DFT results

Within TM, a neutral C interstitial in Ni4Ag3In3 (space group P-3m1) (30-atom cell, from the pure elements) (remark: doubtful: it includes the strain energy of another functional's geometry) is found to have an E_form of 0.3 eV.

Within GGA-PBEsol, a neutral Nb vacancy in Nb₂YBa₃O₉ (space group P3̄m1) (30-atom cell, from the pure elements) is found to have an E_form of 12.4 eV.

Within MACE-MPA-0 (machine-learned potential), a neutral Sc vacancy in GaCoSc₂ (space group P4/mmm) (32-atom cell, from the pure elements) is found to have an E_form of 2.0 eV.

A neutral Pb-on-Bi antisite (site 2 of 3) in TiFe₃Bi₃PbO₁₂ (space group P1) (40-atom cell, from the pure elements) was studied in GGA-PBEsol (remark: not the ground state; doubtful: the cell isn't fully relaxed), where its E_form equals 0.2 eV.